First-principles data

Crystal; Space group; Case; Method; Remark; Result
zinc-blende GaP; F-43m; Mg on Ga's site next to a vacancy of P, charge -2, atom: P with 3 Ga at 2.32 to 2.34 Å and 1 Mg at 2.52 Å, 2.5 Å from the defect; PBEsol ΔSCF on r2SCAN geometries; "such values missed their lab check, which had only other elements; one k-point can split like atoms by about 0.3 eV"; core-level P 2p binding-energy shift (relative to the perfect crystal) -0.99 eV
zinc-blende InP; F-43m; Mg on In's site next to P on In's site, charge -1, atom: P with 3 P at 2.21 to 2.26 Å, part of the defect; r2SCAN ΔSCF; "such values missed their lab check, which had only other elements; one k-point can split like atoms by about 0.3 eV"; "core-level P 2p binding-energy shift (relative to the perfect crystal) 1.41 eV; initial-state part of the P 2p shift (relative to the perfect crystal) 1.23 eV; final-state (screening) part of the P 2p shift (relative to the perfect crystal) 0.18 eV"